bare α-Al2O3(0001), band of the antisymmetric C-H stretch of CH3 bonded to N (the lower in wavenumber of 2 such; 2 modes per cell) at the reacting site after the step SiMe2(NMe2)2 → SiMe2(NMe2)* + NMe2*, 1.4 nm² cell by rev-vdW-DF2 (remark: such values missed their lab check in r2SCAN+rVV10; other bonds also changed, which the equation doesn't show; the product may have lower forms) → intensity-weighted mean harmonic frequency 2990 cm⁻¹
isolated slab with 6 metal-atom layers built from bulk P21/c ZrO₂ in the (001) orientation, 2×1 cell, bare, doped with 2 N for O and 1 O vacancy per 54 Å² cell, dopants in the outermost cation layer by r2SCAN on r2SCAN+rVV10 geometries (remark: the same calculation in r2SCAN+rVV10 missed its lab check; the doped film is only metastable with the dopants in the middle) → dopant segregation energy ΔE_seg from the middle of the film (negative when favoured) -0.521 eV per N
α-cristobalite SiO2(101) with 4.9 single silanols per nm², band of the C-C stretch of CH3 bonded to C (mixed with the skeletal bend at C bonded to three C and Hf; one mode per cell) at the reacting site after the step O-H* + Hf(MeCp)2Me(OMe) → O-Hf(MeCp)2(OMe)* + CH4, 1.6 nm² cell by r2SCAN+rVV10 (remark: such values missed their lab check in r2SCAN+rVV10; the product may have lower forms) → harmonic vibrational frequency 646 cm⁻¹, ν̃_harm with H replaced by ²H 587 cm⁻¹
Sn-doped wurtzite ZnO with Sn on 2.08% of cation sites and charge-compensating vacancies on 2.08% of cation sites, zero pressure, single Zn₄₆SnO₄₈ SQS realization, uniform (no nucleation or domain walls) switching through the layered hexagonal structure by r2SCAN+rVV10 → transition-state cell volume normalised by the number of cation sites 22.53 Å3, c/a at the transition state 1.312, computed band gap (at the transition state) 1.4 eV